Task: estimate the HSE06 on r2SCAN geometries result for an O atom (bonded to 1 In and 2 Zn; 3.49 Å from the defect) at interstitial H (charge +1; as a hydroxyl; nearest metals In at 2.5 Å, Zn at 2.5 Å, In at 2.7 Å, In at 2.7 Å and Zn at 2.7 Å) in amorphous indium gallium zinc oxide with an atomic ratio of In:Ga:Zn = 1:1:2 (remark: such values missed their lab check; a learned potential made the glass).
Answer: ¹⁷O QCC (C_Q) -2.24 MHz

Q: What does HSE06 on r2SCAN geometries give for an O atom (bonded to 1 In, 1 Ga and 2 Zn; 3.45 Å from the defect) at interstitial H (charge -1; as H on metal; nearest metals Ga at 1.5 Å, Ga at 2.3 Å, Zn at 2.5 Å, Zn at 3.0 Å and Ga at 3.1 Å) in amorphous indium gallium zinc oxide with an atomic ratio of In:Ga:Zn = 1:1:4 (remark: such values missed their lab check; a learned potential made the glass; usually not the lowest form at this charge)?
A: The ¹⁷O QCC (C_Q) is 2.47 MHz.

Q: What does LAK on r2SCAN geometries give for an O atom (bonded to 2 In, 1 Ga and 1 Zn; to 3 In and 1 Ga without the defect; 2.42 Å from the defect) at an O vacancy (charge +2; the missing O was bonded to 2 In and 2 Ga; nearest metals Ga at 2.2 Å, In at 2.3 Å, In at 2.5 Å, Ga at 2.8 Å and Zn at 3.3 Å) in amorphous In-Ga-Zn oxide (In:Ga:Zn = 4:1:1) (remark: such values missed their lab check; a learned potential made the glass; includes a lasting rearrangement of the glass)?
A: The ¹⁷O QCC (C_Q) is 2.48 MHz.

Q: What does LAK on r2SCAN geometries give for an O atom (bonded to 3 In and 1 Zn; 3.86 Å from the defect) at interstitial H (charge -1; as H on metal; nearest metals Ga at 1.6 Å, Zn at 1.8 Å, Zn at 2.5 Å, Ga at 2.6 Å and Zn at 2.7 Å) in a-InGaZnO₄ (cooling rate 3 K/ps) (remark: such values missed their lab check; a learned potential made the glass; usually not the lowest form at this charge)?
A: The ¹⁷O QCC (C_Q) is 2.01 MHz.

Task: estimate the HSE06 on r2SCAN geometries result for an O atom (bonded to 1 In and 2 Zn; 3.05 Å from the defect) at an O vacancy (charge +2; the missing O was bonded to 1 In, 1 Ga and 1 Zn; nearest metals Zn at 2.4 Å, In at 2.9 Å, Ga at 3.2 Å, Ga at 3.3 Å and Ga at 3.4 Å) in amorphous In-Ga-Zn oxide (In:Ga:Zn = 1:3:2) (remark: such values missed their lab check; a learned potential made the glass).
Answer: ¹⁷O QCC (C_Q) 4.56 MHz

Task: estimate the LAK on r2SCAN geometries result for an O atom (bonded to 2 Ga and 2 Zn; 3.07 Å from the defect) at an O vacancy (charge 0; the missing O was bonded to 1 Ga and 3 Zn; nearest metals Ga at 1.6 Å, Zn at 1.8 Å, Zn at 2.5 Å, Zn at 2.7 Å and Ga at 3.6 Å) in Ga-Zn-O in the amorphous phase (Ga:Zn at. ratio 1:1) (remark: such values missed their lab check; a learned potential made the glass).
Answer: ¹⁷O QCC (C_Q) 3.35 MHz

Q: What does HSE06 on r2SCAN geometries give for an O atom (bonded to 3 Ga; 2.69 Å from the defect) at an O vacancy holding two H (charge +2; as one H on metal and a hydroxyl; the missing O was bonded to 3 Ga; nearest metals Ga at 1.8 Å, Ga at 1.9 Å, Ga at 2.2 Å, Ga at 2.8 Å and Ga at 2.9 Å) in amorphous Ga2O3 (remark: such values missed their lab check; a learned potential made the glass)?
A: The ¹⁷O QCC (C_Q) is 5.84 MHz.

Task: estimate the HSE06 on r2SCAN geometries result for an O atom (bonded to 1 In, 1 Ga and 2 Zn; 2.85 Å from the defect) at interstitial H (charge +1; as a hydroxyl; nearest metals Zn at 2.4 Å, In at 2.5 Å, Ga at 2.5 Å, Ga at 2.5 Å and Zn at 2.6 Å) in amorphous indium gallium zinc oxide with an atomic ratio of In:Ga:Zn = 2:1:2 (remark: such values missed their lab check; a learned potential made the glass; the sign means little, as η is near 1).
Answer: ¹⁷O QCC (C_Q) -2.78 MHz

Task: estimate the HSE06 on r2SCAN geometries result for an O atom (bonded to 3 In at 2.00 to 2.10 Å) in amorphous In-Ga oxide (In:Ga = 3:1) (defect-free, quenched sample 2) (remark: such values missed their lab check; a learned potential made the glass).
Answer: ¹⁷O QCC (C_Q) 5.03 MHz

Q: What does r2SCAN with semicore states give for an O atom (bonded to 1 In and 2 Ga at 1.84 to 2.10 Å) in amorphous indium gallium zinc oxide with an atomic ratio of In:Ga:Zn = 4:2:3 (defect-free, quenched sample 5) (remark: such values missed their lab check; a learned potential made the glass)?
A: The ¹⁷O QCC (C_Q) is 4.93 MHz.

Task: estimate the r2SCAN with semicore states result for an O atom (bonded to 3 In and 1 Zn at 1.94 to 2.34 Å) in amorphous In-Ga-Zn oxide (In:Ga:Zn = 3:1:2) (defect-free, quenched sample 7) (remark: such values missed their lab check; a learned potential made the glass).
Answer: ¹⁷O QCC (C_Q) -1.81 MHz

Task: estimate the HSE06 on r2SCAN geometries result for an O atom (of a hydroxyl; neighbours Zn at 1.94 Å (which has 4 O), Zn at 2.07 Å (4 O), In at 2.38 Å (6 O); H at 0.973 Å; 0.97 Å from the defect) at interstitial H (charge -1; as a hydroxyl; nearest metals In at 2.4 Å, Zn at 2.5 Å, Zn at 2.6 Å, Zn at 2.8 Å and Zn at 2.9 Å) in In-Zn-O in the amorphous phase (In:Zn at. ratio 1:3) (remark: such values missed their lab check; a learned potential made the glass; it may ionize in a larger cell; metals trap two of the electrons, and in HSE06 such forms are almost never as stable as charge +1; includes a lasting rearrangement of the glass).
Answer: ¹⁷O QCC (C_Q) -5.95 MHz and asymmetry η_Q of the quadrupole coupling tensor 0.45

Task: estimate the LAK on r2SCAN geometries result for an O atom (of a hydroxyl; neighbours Zn at 1.99 Å (which has 4 O), In at 2.12 Å (6 O), In at 2.55 Å (6 O); H at 0.985 Å; 0.98 Å from the defect) at interstitial H (charge +1; as a hydroxyl; nearest metals Zn at 2.5 Å, Zn at 2.7 Å, Ga at 2.8 Å, In at 2.8 Å and In at 2.9 Å) in amorphous indium gallium zinc oxide with an atomic ratio of In:Ga:Zn = 2:2:1 (remark: such values missed their lab check; a learned potential made the glass).
Answer: ¹⁷O QCC (C_Q) -5.69 MHz and asymmetry η_Q of the quadrupole coupling tensor 0.42

Q: What does HSE06 on r2SCAN geometries give for an O atom (bonded to 3 In; 2.60 Å from the defect) at an O vacancy holding two H (charge 0; as two H on metals; the missing O was bonded to 4 In; nearest metals In at 2.0 Å, In at 2.1 Å, In at 2.9 Å, In at 3.2 Å and In at 3.6 Å) in amorphous In2O3 (remark: such values missed their lab check; a learned potential made the glass; the structure isn't a minimum in HSE06)?
A: The ¹⁷O QCC (C_Q) is 5.46 MHz.

Q: What does HSE06 on r2SCAN geometries give for an O atom (bonded to 1 In and 2 Ga at 1.84 to 2.08 Å) in In-Ga-O in the amorphous phase (In:Ga at. ratio 1:1) (defect-free, quenched sample 4) (remark: such values missed their lab check; a learned potential made the glass)?
A: The ¹⁷O QCC (C_Q) is 5.79 MHz.

Q: What does r2SCAN give for an O atom (bonded to 3 In and 1 Zn; 3.14 Å from the defect) at interstitial H (charge +1; as a hydroxyl; nearest metals In at 2.4 Å, In at 2.7 Å, In at 2.8 Å, In at 2.9 Å and In at 3.3 Å) in amorphous In-Zn oxide (In:Zn = 2:1) (remark: such values missed their lab check; a learned potential made the glass)?
A: The ¹⁷O QCC (C_Q) is -3.43 MHz and the asymmetry η_Q of the quadrupole coupling tensor is 0.88.

Q: What does r2SCAN give for an O atom (bonded to 1 In and 3 Ga; to 1 In and 2 Ga without the defect; 3.02 Å from the defect) at an O vacancy (charge 0; the missing O was bonded to 3 Ga; nearest metals Ga at 1.5 Å, Ga at 1.8 Å, Ga at 2.1 Å, Ga at 3.2 Å and Ga at 3.5 Å) in In-Ga-O in the amorphous phase (In:Ga at. ratio 1:5) (remark: such values missed their lab check; a learned potential made the glass)?
A: The ¹⁷O QCC (C_Q) is -3.97 MHz and the asymmetry η_Q of the quadrupole coupling tensor is 0.65.

Task: estimate the LAK on r2SCAN geometries result for an O atom (bonded to 3 In; 3.45 Å from the defect) at an O vacancy (charge +2; the missing O was bonded to 3 In and 1 Ga; nearest metals Ga at 2.1 Å, In at 2.5 Å, In at 2.5 Å, In at 2.7 Å and In at 3.3 Å) in amorphous In-Ga-Zn oxide (In:Ga:Zn = 3:1:1) (remark: such values missed their lab check; a learned potential made the glass).
Answer: ¹⁷O QCC (C_Q) 3.86 MHz

Q: What does LAK on r2SCAN geometries give for an O atom (bonded to 2 In and 2 Ga at 1.99 to 2.17 Å) in amorphous indium gallium zinc oxide with an atomic ratio of In:Ga:Zn = 2:1:1 (defect-free, quenched sample 2) (remark: such values missed their lab check; a learned potential made the glass)?
A: The ¹⁷O QCC (C_Q) is 1.88 MHz.

Q: What does HSE06 on r2SCAN geometries give for an O atom (bonded to 1 Ga and 2 Zn; 2.99 Å from the defect) at an O vacancy (charge +2; the missing O was bonded to 1 In and 2 Zn; nearest metals In at 2.3 Å, Zn at 2.6 Å, Zn at 2.9 Å, Zn at 2.9 Å and Zn at 3.1 Å) in amorphous indium gallium zinc oxide with an atomic ratio of In:Ga:Zn = 1:3:6 (remark: such values missed their lab check; a learned potential made the glass)?
A: The ¹⁷O QCC (C_Q) is 5.73 MHz.

Q: What does r2SCAN give for an O atom (bonded to 2 In and 1 Zn at 1.99 to 2.05 Å) in amorphous indium gallium zinc oxide with an atomic ratio of In:Ga:Zn = 10:1:1 (defect-free, quenched sample 2) (remark: such values missed their lab check; a learned potential made the glass)?
A: The ¹⁷O QCC (C_Q) is 4.60 MHz and the asymmetry η_Q of the quadrupole coupling tensor is 0.61.

Task: estimate the HSE06 on r2SCAN geometries result for an O atom (bonded to 1 In and 2 Ga; 2.81 Å from the defect) at an O vacancy holding two H (charge 0; as two H on metals; the missing O was bonded to 4 Ga; nearest metals Ga at 1.6 Å, Ga at 2.1 Å, Ga at 2.3 Å, Ga at 2.3 Å and Ga at 3.2 Å) in In-Ga-O in the amorphous phase (In:Ga at. ratio 1:2) (remark: such values missed their lab check; a learned potential made the glass).
Answer: ¹⁷O QCC (C_Q) 5.36 MHz

Q: What does r2SCAN give for an O atom (bonded to 3 In and 1 Zn; 2.80 Å from the defect) at interstitial H (charge +1; as a hydroxyl; nearest metals In at 2.5 Å, In at 2.6 Å, In at 2.7 Å, In at 2.7 Å and In at 3.0 Å) in amorphous indium gallium zinc oxide with an atomic ratio of In:Ga:Zn = 5:1:3 (remark: such values missed their lab check; a learned potential made the glass)?
A: The ¹⁷O QCC (C_Q) is 3.81 MHz and the asymmetry η_Q of the quadrupole coupling tensor is 0.76.

Task: estimate the HSE06 on r2SCAN geometries result for an O atom (bonded to 2 In and 2 Ga; 3.40 Å from the defect) at an O vacancy (charge 0; the missing O was bonded to 3 In and 1 Ga; nearest metals In at 1.7 Å, In at 2.0 Å, Ga at 2.2 Å, In at 2.7 Å and Ga at 3.3 Å) in In-Ga-O in the amorphous phase (In:Ga at. ratio 2:1) (remark: such values missed their lab check; a learned potential made the glass; includes a lasting rearrangement of the glass).
Answer: ¹⁷O QCC (C_Q) -2.27 MHz